Calculated properties

According to DFT (PBEsol), the band of the O-H stretch of hydrogen-bonded OH bonded to Si (the higher in wavenumber of 2 such; one mode per cell) at the reacting site after the step O-H* + SiMe3(OEt) → O-SiMe2(OEt)* + CH4 on hydroxylated α-cristobalite SiO2(101) (single silanols, 4.9 OH/nm²) (1.6 nm² cell) (remark: not checked against measurements; the product may have lower forms) has an absolute IR intensity A per cell (E-field perpendicular to the surface) of 210 km/mol.

According to rev-vdW-DF2, the band of the twist of CH2 bonded to C and O (3 modes per cell) at the reacting site after the step O-H* + Si(OEt)4 → O-Si(OEt)3* + EtOH on amorphous InGaZnO4 with 6.9 OH per nm² (1.2 nm² cell) (remark: not checked against measurements; one small patch, and a learned potential made the glass; the product may have lower forms) has an absolute IR intensity A per cell (E-field perpendicular to the surface) of 0.3 km/mol.

According to DFT (PBEsol), the band of the bend of CH bonded to C and Si (the higher in wavenumber of 2 such; one mode per cell) at the reacting site after the step C2H2(g) → C2H2* (at the two atoms of one dimer (bare Si and bare Si)) on Si(001)-(2×1) surface terminated with hydrogen except at the reaction site (2.4 nm² cell) (remark: not checked against measurements; the product may have lower forms; rough, from few k-points) has an I_IR per cell (in-plane, x + y) of 11 km/mol.

According to DFT (PBEsol), the band of the C-H stretch of CH3 bonded to N (one mode per cell) at the reacting site after the step N-Hf(NH2)(NEtMe)2* + NH3 → N-Hf(NH2)2(NEtMe)* + HNEtMe (earlier: Hf(NEtMe)4 binds at N-H and loses NEtMe as HNEtMe, then NH3 replaces the grafted group's NEtMe with NH2, releasing HNEtMe) on β-Si3N4(0001) with 6.0 NH2 and 6.0 NH per nm² (1.5 nm² cell) (remark: not checked against measurements; the product may have lower forms) has an absolute IR intensity A per cell (E-field perpendicular to the surface) of 42 km/mol.

According to DFT (PBEsol), the band of the twist of NH2 bonded to two Ir (the higher in wavenumber of 2 such; one mode per cell) at the reacting site after the step N2H4 → NH2* + NH2* (N2H4 dissociates at its N-N bond) on clean (111) surface of iridium (1.0 nm² cell) (remark: not checked against measurements; the product may have lower forms) has an absolute IR intensity A per cell (E-field perpendicular to the surface) of 0.0 km/mol.

At the DFT (PBEsol) level, the band of the O-H stretch of hydrogen-bonded OH bonded to two Al and Hf (2 modes per cell) at the reacting site after the step O-H* + HfBr4 → O-HfBr3* + HBr on α-Al2O3(0001) (hydroxylated, bridging OH: 15.3 nm⁻²) (1.4 nm² cell) (remark: not checked against measurements; the product may have lower forms; rough, from few k-points) shows an I_IR per cell (in-plane, x + y) of 2100 km/mol.

According to r2SCAN+rVV10, the band of the O-H stretch of hydrogen-bonded OH bonded to two Hf (the lower in wavenumber of 2 such; one mode per cell) at the reacting site after the step O-H* + Si2Cl6 → O-Si(SiCl3)Cl2* + HCl (SiCl3 = trichlorosilyl) on hydroxylated monoclinic HfO2(-111), with 2.3 terminal OH and 2.3 bridging OH per nm² (1.3 nm² cell) (remark: not checked against measurements; the product may have lower forms) has an absolute IR intensity A per cell (E-field perpendicular to the surface) of 15 km/mol.